Simulation summary

compound	symmetry	method	theoretical widest gap near the Fermi level [eV]	theoretical gap between filled and empty levels [eV]
ScInN2	Pmmn	PBE+D2	1.811	1.811